Compound, Symmetry, Case, Functional, Remark, Mean distance from C to 4 C neighbours (for the defect's C) [Å], Net spin moment [μB]
4H-CSi, P6_3mc, "complex of a C-on-Si antisite and an As substitutional on Si, 4H structure, charge state +1, defect point group C1", r²SCAN, "the defect has a further local mode, which wasn't calculated", 1.675, 0